{"formula": "MoONCl", "sg": "P21/m", "xc": "r2SCAN+D4", "calculated direct band gap [eV]": 2.19}